{"compound": "Au4Cu(110)", "space_group": "#139", "system": "8.1 Å film", "method": "EV93", "density of states N(E) averaged over approximately EF ± 0.2 eV [states/eV per atom]": 0.314}
{"compound": "NiSnSb2", "space_group": "#156", "method": "DFT-PBEsol", "density of states N(E) averaged over approximately EF ± 0.2 eV [states/eV per atom]": 0.529, "average Fermi velocity [10⁵ m/s]": 5.912}
{"compound": "RuRh2Pt(100)", "space_group": "#119", "system": "3.8 Å film", "method": "TM", "density of states N(E) averaged over approximately EF ± 0.2 eV [states/eV per atom]": 1.884}
{"compound": "Nb4InC2Bi(11-20)", "space_group": "#187", "system": "8.1 Å film", "method": "BEEF-vdW", "density of states N(E) averaged over approximately EF ± 0.2 eV [states/eV per atom]": 0.661}
{"compound": "Ta4Nb4Mo(110)", "space_group": "#139", "system": "13.8 Å film", "method": "DFT-r2SCAN", "density of states N(E) averaged over approximately EF ± 0.2 eV [states/eV per atom]": 1.203}
{"compound": "alpha-Al(001)", "system": "8.0 Å film", "method": "DFT-r2SCAN", "remark": "doubtful: the k-mesh, or the interpolation on it, may be too coarse", "density of states N(E) averaged over approximately EF ± 0.2 eV [states/eV per atom]": 0.371}
{"compound": "YbAl2Ge2(0001)", "space_group": "#164", "system": "13.5 Å film", "method": "DFT-PBEsol", "remark": "doubtful", "density of states N(E) averaged over approximately EF ± 0.2 eV [states/eV per atom]": 1.508}
{"compound": "Zr2PdH2(100)", "space_group": "#139", "system": "6.3 Å film", "method": "r2SCAN+D3(BJ)-ATM", "density of states N(E) averaged over approximately EF ± 0.2 eV [states/eV per atom]": 0.644}
{"compound": "Hf4BiAsP2", "space_group": "P-6m2", "system": "(11-20) surface, 9.3 Å film", "method": "DFT-HSE06", "density of states N(E) averaged over approximately EF ± 0.2 eV [states/eV per atom]": 0.257}
{"compound": "Pt3B2", "space_group": "R-3c", "method": "DFT-r2SCAN", "density of states N(E) averaged over approximately EF ± 0.2 eV [states/eV per atom]": 0.125}
{"compound": "La2NiGa6", "space_group": "Fm-3m", "method": "OFR2", "density of states N(E) averaged over approximately EF ± 0.2 eV [states/eV per atom]": 0.322}
{"compound": "Ba2TiMnSe6(10-10)", "space_group": "#164", "system": "6.0 Å film", "method": "DFT-r2SCAN", "remark": "not the ground state", "density of states N(E) averaged over approximately EF ± 0.2 eV [states/eV per atom]": 0.283, "spin polarization P close to the Fermi level [%]": 7.78, "largest single-site spin moment (m_max) [μ_B]": 3.060}
{"compound": "Nb2CN", "space_group": "Imm2", "system": "(100) surface, 8.9 Å film", "method": "DFT-PBEsol", "density of states N(E) averaged over approximately EF ± 0.2 eV [states/eV per atom]": 0.608}
{"compound": "Zr6CO2(10-10)", "space_group": "#162", "system": "4.9 Å film", "method": "DFT (LDA)", "density of states N(E) averaged over approximately EF ± 0.2 eV [states/eV per atom]": 0.961}
{"compound": "LaTiO3", "space_group": "C2/m", "method": "DFT (LDA)", "density of states N(E) averaged over approximately EF ± 0.2 eV [states/eV per atom]": 0.279}
{"compound": "Ag6Al", "system": "(101) film, about 9 Å thick ({771} on the underlying cubic axes), with Zn for the outermost Ag", "method": "DFT-HSE06", "density of states N(E) averaged over approximately EF ± 0.2 eV [states/eV per atom]": 0.266}